Calculated properties

PET-OMat-S (machine-learned potential) gives TiAuAg2 (I4/mmm) a lowest optical-branch frequency at the BZ center (negative for an imaginary mode) of 101.7 cm⁻¹.

PET-OMat-S+D3(BJ) (machine-learned potential) gives RbBaSb (P4/nmm) (remark: without LO-TO splitting) a highest-frequency Γ mode without LO–TO splitting of 104 cm⁻¹.